Cs18Br19 in P-1 | r²SCAN+rVV10 | magnetization M: 0.00 μ_B/atom
TiWN2 in Imm2 | r²SCAN | mass density: 11.02 g/cm³ | cohesive energy of the solid: 6.78 eV atom⁻¹ | DOS at the Fermi level: 0.041 per eV per atom
GeSi7C8 in R3m | DD-r²SCANH with spin-orbit coupling | theoretical energy gap: 2.75 eV
potassium peroxide in P-62m | HSE | theoretical energy gap: 4.09 eV
SrPd₃S₄ in Pm-3n | r²SCAN | theoretical energy gap: 0.00 eV
hafnium carbodiimide in Pbcn | r²SCAN | magnetization M: 0.00 μ_B/atom
ThGe in P6₃/mmc | r²SCAN | mass density: 8.72 g/cm³ | energy relative to competing phases: 170 meV per atom | cohesive energy of the solid: 5.65 eV atom⁻¹ | DOS at the Fermi level: 0.29 per eV per atom; vs experimental value: ThGe (NaCl type, Fm-3m): density = 9.15 g/cm³ (pycnometry)
ordered W₀.₅Mo₀.₅S₂ in Pmma | r²SCAN+rVV10 | V/N: 18.1 Å³/atom
SbPS₃ in P2₁/c | HSE | theoretical smallest direct band-gap energy E_g,dir: 2.77 eV | theoretical band gap with SOC: 2.54 eV
titanium diantimonide in Pnma | r²SCAN+rVV10 | formation energy: -0.38 eV atom⁻¹
half-Heusler TiPtGe | r²SCAN | formation energy: -0.98 eV atom⁻¹
Fe₁₄CoGa in Cmmm | r²SCAN | formation energy: -0.06 eV atom⁻¹
TlBi₃In₇SbS₁₈ in Pm | HSE06+D3 | theoretical energy gap: 2.13 eV
Mg4Pd3Sb4 in P-43m | r²SCAN | formation energy: -0.58 eV atom⁻¹
Y6Ni16SnGe6 in Fm-3m | r²SCAN | formation energy: -0.55 eV atom⁻¹
AgCu₂PtO₄ in Pnnm, (011) facet, slab: large | r²SCAN | E_ads of H₂O (r2SCAN): -0.73 eV | E_ads of NH₃ (r2SCAN): -1.01 eV | r²SCAN relative adsorption energy ΔΔE_ads(H₂O − NH₃): 0.28 eV
ecandrewsite (zinc metatitanate) | r²SCAN | magnetization M: 0.00 μ_B/atom
SrSbO₃ in P2₁/c, (011) facet | r²SCAN (remark: may be polar) | surface energy: 0.73 J/m2
Mg₂Cd₃TeS₄ in I-4m2 | an optimally tuned hybrid with spin-orbit coupling | theoretical energy gap: 2.32 eV
Pr₅InAs₄ in Cmcm, (010) facet | r²SCAN (remark: on the Pr side of (010), next to Pr) | final-state energy for H₂ dissociation onto adjacent sites (r2SCAN): -1.00 eV
Y₉C₃O₂NF₆ in Cm | r²SCAN | formation energy: -2.66 eV atom⁻¹
Ca₂PbF₆ in P-6 | r²SCAN+rVV10 | mass density: 5.72 g/cm³ | energy relative to competing phases: 28 meV per atom | cohesive energy of the solid: 5.12 eV atom⁻¹
Na₂Ca₆Mn₈H₃Si₁₅BO₄₅ in P1 | r²SCAN+U | site magnetic moment (max.): 4.21 μB | magnetization: 0.00 T | ferromagnetic stabilization energy relative to the lowest competing magnetic order: -12 meV per magnetic atom
Tm₂ZrNi₂ in Pnnm | r²SCAN | V/N: 20.3 Å³/atom